First-principles data

Formula; Space group; System; Functional; Remark; Result
amorphous Al2O3 with 7.2 OH per 100 Å² of surface; -; "reaction [C8H17S]* + MoCl5 → Cl* + [C8H17S]MoCl4 at a full inhibitor layer of 1-octanethiol (bound by OctSH + OH* → C8H17S* + H2O; 4.5 per nm²), surface cell area 1.11 nm², p = 10 Pa"; transition-state theory on HSE06-D3(BJ)//r²SCAN+rVV10; "not checked against measurements; from a constrained structure, not a true saddle; its electronic state is in doubt; one patch of a glass that a learned potential made; the separated products may be too high; the slab has a lower form; the top may be a constrained point on the way into the layer; with estimated vibrations"; "common logarithm of the net per-site reaction rate in s⁻¹ at 250 °C, competition from other reactions ignored -1.8; common logarithm of the net per-site reaction rate in s⁻¹ at 400 °C, competition from other reactions ignored -1.5; common logarithm of the net per-site reaction rate in s⁻¹ at 550 °C, competition from other reactions ignored -1.3"
amorphous multicomponent oxide with In, Ga and Zn cations in a mole ratio of 2:1:1; -; "O atom (bonded to 2 In and 1 Ga; 2.87 Å from the defect) at an O vacancy (charge +2; the missing O was bonded to 3 In and 1 Zn; nearest metals In at 2.2 Å, In at 2.6 Å, Zn at 2.7 Å, In at 2.7 Å and In at 3.3 Å)"; r²SCAN; "not checked against measurements; a learned potential made the glass; includes a lasting rearrangement of the glass; without the cell's charged background, about 0.2 eV higher per unit of positive charge; with the core hole its sign may differ"; "initial-state O 1s core-level binding energy shift relative to the O average in the defect-free film -0.01 eV; change in the atom's initial-state O 1s binding energy on introducing the defect 0.18 eV"
hydroxylated monoclinic HfO2(-111) with 2.3 terminal and 2.3 bridging OH/nm²; -; reaction O-H* + SiMe3(OEt) → O-SiMe3* + EtOH (first ligand exchange), lateral cell area of 1.31 nm²; HSE06-D3(BJ)//r²SCAN+rVV10; not checked against measurements; "adsorption energy before reaction (negative if bound) -1.33 eV; energy of reaction from isolated reactants to isolated products, at the best site identified -0.69 eV"
F-terminated m-ZrO2(-111) (18.0 F nm⁻²); -; reaction ZrH* + 3 F* → Zr vacancy + ZrHF3(g) at a top Zr atom (originally bonded to already come out onto the surface, 6.4 Å from its site, and has 6 F), rebuilt surface structure, A_cell = 1.33 nm²; r²SCAN+rVV10; "not checked against measurements; includes a rearrangement of the surface; the surface has many rebuilt forms, and lower ones may exist; the surface is metastable, as it has a lower form"; etch product desorption energy 2.74 eV
Cr_Mo with an adjacent S vacancy in freestanding single-layer 2H-MoS2; -; -; rev-vdW-DF2; "its spin or shape changed in this method; not checked against measurements"; formation energy when neutral (from bcc Cr, bcc Mo and α-S) 3.51 eV
adlayer of dmbd on Ru(10-15); -; 1.35 nm² cell, dmbd: 2,3-dimethylbutadiene; r²SCAN+rVV10//rev-vdW-DF2; "not checked against measurements; a forced packing, past saturation"; average adsorption energy per adsorbate at a coverage of 3.7 nm⁻² (negative if bound) -1.71 eV
model 2 of the SiO2/Si(001) interface; -; Si dangling bond (backed by three Si, a model of the Pb1 centre) near the interface, 1.1 Å into the Si from interface 2, total charge 0, reaction: Si-H → H in one of that atom's back bonds; r²SCAN + transition-state theory with a kT/h prefactor; "one path at one site in one model; the bonds that change differ from those named; an end point may not be fully relaxed; more than one step, with one saddle converged; the same calculation in HSE06 missed its lab check"; "log10(kf/s⁻¹) with zero-point energy correction at 125 °C -9.8; log10(kf/s⁻¹) with zero-point energy correction at 400 °C -0.3"
bare W(110) versus amorphous Si3N4 with 4.3 NH2 and 4.3 NH per nm²; -; "initial uptake of Mo(CO)6 after the inhibitor aniline (100 Pa; a layer with a one-molecule gap in each cell wherever it stays), precursor at 10 Pa"; transition-state theory on optB88-vdW//r²SCAN+rVV10 (no better than guessing on published processes); "r2SCAN+rVV10 missed its lab check on sticking probabilities; first steps on ideal surfaces, not a film's selectivity; one patch of a glass that a learned potential made; the slab has a lower form; this approach missed its lab check on selectivity; uptake on W(110) may be too high"; "log10 of the ratio of the uptake rate on W(110) to that on Si3N4 at 150 °C 10.4; log10 of the ratio of the uptake rate on W(110) to that on Si3N4 at 250 °C 9.2; log10 of the ratio of the uptake rate on W(110) to that on Si3N4 at 350 °C 8.4"
amorphous In-Zn oxide (In:Zn = 2:1); -; O atom (bonded to 4 Zn at 1.90 to 2.11 Å), defect-free, quenched sample 1; r²SCAN with semicore states; "such values missed their lab check; a learned potential made the glass"; nuclear quadrupole coupling constant C_Q of ¹⁷O 2.87 MHz
NbAs; I4_1md; isolated 1.21 nm thick (100) slab, number of atomic layers N = 7; r²SCAN; "magnetic here, unlike the bulk, perhaps spuriously; functionals differ widely on its moments"; Fermi-level DOS per atom 0.339 states/(eV atom)
ZnInGaO4; R3m; Co at the Ga position, ordered structure, neutral defect with 2 unpaired electrons, defect concentration 1×10²⁰ cm⁻³, T = 300 K, RTA; r²SCAN + T-matrix and Boltzmann transport; "this method missed its lab check; leaves out scattering by the defect's spin or reorientation; the real, disordered material conducts heat much less well"; "cut-off frequency below which phonon modes account for 50% of the lattice heat conduction 1.7 THz; phonon mean free path at 50% cumulative thermal conductivity 180 nm"
the reaction Ir(CH2CHCH2)(CO)2* → Ir(CO)2* + CH2CHCH2* on Al/Ir-terminated IrAl(110); -; -; rev-vdW-DF2; this method missed its lab check; activation barrier relative to the adsorbed reactant 0.90 eV
ordered Sc0.125Al0.875N; Cm; interstitial Si atom, ordered alloy; r²SCAN; "the spin is unsure; a lower state may be missing; the guest may have taken a host atom's site"; "number of unpaired electrons (q = +4) 0.0; number of unpaired electrons (q = +3) 1"
thermal ALD of TiSi2 on Si-terminated C54 TiSi2(111) using Ti(CH3CH(CH3)O)4 followed by Si2H6; -; doses: 10 Pa for 2 s then 100 Pa for 10 s, with 5 s purges; a mean-field microkinetic model on RPBE//rev-vdW-DF2 (worse than guessing on published processes); "this model missed its lab check; the model has no sink for the precursor's carbon, so any that stays limits growth; saturation is unsure, as dense layers rebuild the surface; no growth of TiSi2; that may be false, as this functional puts deposition too far uphill"; "net areal density of Si atoms added per cycle at 400 °C 0.00 atoms/nm²; net areal density of Ti atoms added per cycle at 400 °C 0.00 atoms/nm²"
a single Ru adatom on bare MgO(100); -; -; rev-vdW-DF2; "the same calculation in r2SCAN+rVV10 missed its lab check on barriers; assumes that the spin changes freely along the path"; minimum activation energy for surface diffusion by hopping 0.563 eV
H/Si(111) (initially one H atop each surface Si) with 2.6 × 10¹⁴ cm⁻² of the H replaced by F; -; recoil ejection of F from the surface, outermost F atom with 1 F-Si bond to the surface, recoil along the outward surface normal, 1.15 nm² cell, 0 K; r²SCAN molecular dynamics; this method missed its lab check on differences between elements' cohesive energies; "threshold recoil energy 6.53 eV; threshold recoil energy normalized to the frozen-atom removal energy 1.12"
gas-phase reaction [InMe2(OtBu)]2 → 2 InMe2(OtBu); -; -; a collision-limit estimate on PBE0-D3(BJ); not checked against measurements; "upper limit of log10 k∞ (k∞ in s⁻¹) at 200 °C -2.1; upper limit of log10 k∞ (k∞ in s⁻¹) at 300 °C 1.9; upper limit of log10 k∞ (k∞ in s⁻¹) at 400 °C 4.7"
the gas-phase reaction SiH3CH3 → CH3 + SiH3; -; -; r²SCAN-D4//PBE0-D3(BJ); not checked against measurements; reaction enthalpy at 298 K 341.8 kJ mol⁻¹
gaseous ZnH(CF3)⁺; -; doublet, cation of: hydrido(trifluoromethyl)zinc; ωB97X-D3(BJ); -; "Zn-H internuclear distance 1.526 Å; Zn-C internuclear distance 2.357 Å; carbon–zinc–hydrogen angle 179 degrees"
ScCd3; P6_3/mmc; DFT-r2SCAN optimised crystal structure; LAK; -; average carrier speed at the Fermi level 5.92 ×10⁵ m/s
wz-ZnS with a cation-site Mg concentration of 8.33%; -; relaxed lattice parameters and positions (zero stress), one Zn44Mg4S48 SQS, no configurational averaging; LDA; not checked against measurements; k_t² 0.5 %
two-atom system of uncharged F and Kr in free space; -; sign convention: + for a positive Kr end, state: lowest found; scalar-relativistic r²SCAN; -; "dipole moment at a separation of 0.45 Å -0.02 D; dipole moment at a separation of 0.5 Å -0.38 D; dipole moment at a separation of 0.6 Å 0.38 D; dipole moment at a separation of 0.7 Å 0.56 D; dipole moment at a separation of 0.8 Å 0.40 D; dipole moment at a separation of 0.9 Å 0.19 D"
loss of one H atom from adsorbed CH2CH to the Al/Sc-terminated Al3Sc(111) surface, leaving CH2C* and H*; -; -; RPBE//rev-vdW-DF2; not checked against measurements; reaction energy relative to isolated adsorbed species, without coadsorbate interactions -0.15 eV
slab model of the tetragonal Hf0.5Zr0.5O2 (110) surface (P42/nmc, free-standing, 4 cation layers); -; 3.6 x 3.6 x 5.2 Å reference cell for hkl, interleaved Hf and Zr planes, top and bottom surfaces each with 2 H2O adsorbed per 26 Å² cell; r²SCAN+rVV10; not checked against measurements; "surface stress fxx (x along the 5.06 Å cell edge, tensile > 0) -0.85 N/m; surface stress σs perpendicular to the 5.06 Å cell vector (negative if compressive) 0.12 N/m; magnitude of the surface stress fxy (x along the 5.06 Å cell edge) 0.01 N/m"
Pca2_1 ZrO2:(La,Y) with 3.12% La and 3.12% Y on the cation sublattice and 1.56% charge-compensating V_O on the O sublattice; -; relaxed lattice parameters and positions (zero stress), one Zr30LaYO63 SQS, no configurational averaging; r²SCAN+rVV10; not checked against measurements; "BH 199 GPa; modulus of rigidity (Hill average) 101 GPa"
bare molybdenum(110); -; "reaction C4H9S* → C4H8 + SH* at a full inhibitor layer of butanethiol (bound by BuSH → C4H9S* + ½ H2; 5.9 per nm²), slab cell with a surface area of 1.54 nm²"; transition-state theory on rev-vdW-DF2//r²SCAN+rVV10; "r2SCAN+rVV10 missed its lab check on layers' densities and losses; a higher saddle may lie on the way; with estimated vibrations"; "Arrhenius Ea of the forward reaction at 250 °C 1.56 eV; log10 k_fwd (k_fwd in s⁻¹) at 250 °C -1.8; lg(k_rev/s⁻¹), T = 250 °C 8.0"
gas-phase reaction TaCl5(NH3) → TaCl5 + NH3; -; -; PBE0-D3(BJ); not checked against measurements; "BDE_298 114.1 kJ mol⁻¹; entropy change of the reaction at 298 K and 1 bar 150 J/(mol K)"
the gas-phase ion-pair formation e⁻ + Mn(allyl) → Mn⁺ + allyl⁻ + e⁻; -; -; r²SCAN-D4//ωB97X-D3(BJ); not checked against measurements; thermochemical reaction threshold ΔE(0 K) 8.16 eV
F-43m GaAs containing 6.9×10²⁰ cm⁻³ of Si_Ga defects (3.12% of Ga sites); -; neutral dopants in a periodic supercell, undoped r2SCAN lattice parameters, without SOC; HSE06 on r²SCAN geometries; not checked against measurements; "free-electron density normalized to the dopant density (n/N_dop) 1; calculated host Eg without dopants 1.304 eV"
two-atom system of uncharged Zn and In in free space; -; lowest-energy electronic solution found, vs. two non-interacting atoms; scalar-relativistic PBE0; not checked against measurements; "interaction potential at an internuclear distance of 0.3 Å 9104.8 eV; interaction potential at an internuclear distance of 0.35 Å 6100.2 eV; interaction potential at an internuclear distance of 0.4 Å 4267.7 eV; interaction potential at an internuclear distance of 0.45 Å 3069.2 eV; interaction potential at an internuclear distance of 0.5 Å 2186.5 eV; interaction potential at an internuclear distance of 0.6 Å 1167.3 eV"
intermediate of the gas-phase ligand exchange Cu(iPr-amd) + AlH3 → CuH + AlH2(iPr-amd); -; "singlet, with both the old and the new bonds; iPr-amd: N,N'-diisopropylacetamidinate"; PBE0-D3(BJ)//ωB97X-D3(BJ); not checked against measurements; enthalpy at 298 K with respect to the infinitely separated reactants -281.2 kJ mol⁻¹
OH⁻-induced rupture of the Si–F bond of Si(OH)F2-F in aqueous media; -; associative attack at 1 molar etchant, with 3 more water molecules included explicitly; ωB97M-V/SMD//B3LYP-D4; "this method missed its lab check; the change with temperature is unreliable"; "ΔG‡(80 °C, largest rise from reactants or any earlier minimum) 52.1 kJ mol⁻¹; log10 of the pseudo-first-order Eyring rate constant per bond in s⁻¹ at 80 °C and 1 mol/L etchant 5.2"